free-standing HfO₂ slab (parent phase: antipolar orthorhombic Pbca, orientation: (010), cation layers: 6), indexed on a 10.0 × 5.2 × 5.0 Å cell, at -3% biaxial strain, bare by one-shot HSE06 on r2SCAN+rVV10 orbitals and geometries (remark: not checked against measurements; the k-mesh can miss a band edge) => mean IE of the two faces 8.73 eV, electron affinity referenced to the mean vacuum level of the two surfaces 3.08 eV, calculated E_gap (counting any surface states) 5.65 eV
free-standing (111) slab of polar orthorhombic (Pca21) Hf₀.₅Zr₀.₅O₂ with 5 cation layers, polar axis c, Hf and Zr in alternate planes, with 3 H2O taken up on each face and 1 × (H⁺ taken off on the positive face and H⁺ added on the negative face) per 45 Å² cell by r2SCAN+rVV10 (remark: the same calculation in HSE06 missed its lab check; sensitive to the arrangement of H; the k-mesh can miss a band edge) => depth of the bulk valence band maximum below the vacuum level of the positive polar face 7.08 eV, E_vac − E_VBM(bulk) at the negative polar surface 6.08 eV
vacuum-separated ZrO₂ (111) slab containing 5 cation planes and constructed from the cubic structure (space group Fm-3m), at -3% biaxial strain, bare, held to its symmetry by one-shot HSE06 on r2SCAN+rVV10 orbitals and geometries (remark: this method missed its lab check; keeps its phase only while its symmetry is held; the k-mesh can miss a band edge) => depth of the bulk valence band maximum below the average of the two surface vacuum levels 8.17 eV